Simulation summary

A neutral vanadium vacancy defect (Va$_\text{V}$) (next to 4 C and 2 N) in V$_{4}$C$_{3}$N (space group Pm$\bar{3}$m, cubic) (32-atom cell, from the pure elements) was studied in DFT (LDA) (remark: doubtful: it includes the strain energy of another functional's geometry), where its formation energy equals 4.03 eV.
Within DFT-PBE, the (010) facet of Na$_{2}$CuO$_{2}$ (space group Immm, orthorhombic) (4.5 Å film) is found to have a net magnetic moment of 0.18 μB/atom.
Within r2SCAN+rVV10, the (11$\bar{2}$0) facet of HfNbCN (space group R3m, rhombohedral) (4.7 Å film) is found to have a work function of 3.70 eV.
ZrSiC$_{2}$ (space group P6$_{3}$mc, hexagonal) was studied in PET-OMAD-S (machine-learned potential), where its volume equals 13.2 Å³/atom.
The (001) facet of Sc$_{2}$AlN$_{3}$ (space group Immm, orthorhombic) (13.7 Å film) was studied in DFT-PBE, where its surface energy equals 2.60 J/m2.
Within DFT (LDA), the (100) facet of TiMo$_{3}$CN (space group Imm2, orthorhombic) (4.3 Å film) is found to have a work function of 4.26 eV.
A neutral N vacancy defect (Vac$_\text{N}$) (next to 4 Mo and 2 W) in ordered W$_{0.5}$Mo$_{0.5}$N (space group Pmc2$_{1}$, orthorhombic) (32-atom cell, from the pure elements) was studied in SevenNet-0 (machine-learned potential), where its formation energy equals 1.54 eV.
Within DFT (LDA), the (10$\bar{1}$1) facet of BaCd$_{2}$Sb$_{2}$ (space group P$\bar{3}$m1, trigonal) (11.0 Å film) is found to have an ionization energy of 3.81 eV.
rhombohedral Sb₂SSeTe (space group R3m) was studied in PET-MAD-S 1.6+D3(BJ) (machine-learned potential), where its formation energy equals -0.20 eV/atom.
SnGeS2Se2 (space group Pm) was studied in PBE+D3(BJ), where its bulk modulus equals 38 GPa.
The (010) facet of ordered Na$_{0.5}$Li$_{0.5}$S (space group C2/m, monoclinic) (11.4 Å film) was studied in DFT-PBE, where its ionization energy equals 4.73 eV.
The (010) surface of Ga3AlPAs3 (space group Cm) (4.0 Å film) was studied in DFT-r2SCAN, where its electron affinity equals 3.62 eV.
A neutral Nb interstitial (Nb$_\text{i}$) in Na$_{2}$TaNbO$_{6}$ (space group C2, monoclinic) (30-atom cell, from the pure elements) was studied in DFT-PBEsol, where its formation energy equals 3.31 eV.
Within vdW-DF-C09, Na on the Mg site (Na$_\text{Mg}$) in Mg$_{2}$OsH$_{6}$ (space group Fm$\bar{3}$m, cubic) (1 in 8) is found to have a net spin moment of the cell of 1 μB and a largest spin moment on one atom of 0.211 μB.
Within DFT-PBEsol, CoPtGeSi (space group P2$_{1}$, monoclinic) is found to have a volume of 13.7 Å³/atom.
Within DFT-PBEsol, Ba$_{2}$ZrRuO$_{6}$ (space group P4/mmm, tetragonal) is found to have a formation energy of -2.63 eV/atom.
The (11$\bar{2}$0) facet of ordered HgS$_{0.5}$Se$_{0.5}$ (space group P3m1, trigonal) (4.3 Å film) was studied in DFT-PBE, where its calculated smallest direct gap equals 1.639 eV.
Within DFT-r2SCAN, the (100) facet of sodium orthovanadate (Na$_{3}$VO$_{4}$) (space group I$\bar{4}$2m, tetragonal) (5.0 Å film) is found to have an electron affinity of 1.42 eV.
Cr$_{3}$Ge$_{2}$ (space group P$\bar{6}$m2, hexagonal) was studied in rVV10, where its density of states within about 0.4 eV of the Fermi level equals 0.798 states/eV per atom.
ordered GaP$_{0.5}$Sb$_{0.5}$ (space group R3m, rhombohedral) was studied in DFT-PBE, where its volume equals 25.3 Å³/atom.
CoCuO$_{4}$ (space group Cmmm, orthorhombic) was studied in MACE-MPA-0 (machine-learned potential), where its volume equals 9.5 Å³/atom.
A (101) film of CuO (about 8 Å thick) was studied in PBE+D3(BJ), where its work function equals 5.53 eV.
Within DFT (LDA), Re3MoTe8 (space group Pm) is found to have a calculated band gap of 0.00 eV.
Within rigid-ion Morse (force field), the (11$\bar{2}$0) facet of alpha-lithium aluminate (space group R$\bar{3}$m, rhombohedral) (5.6 Å film) is found to have a surface energy of 2.58 J/m2.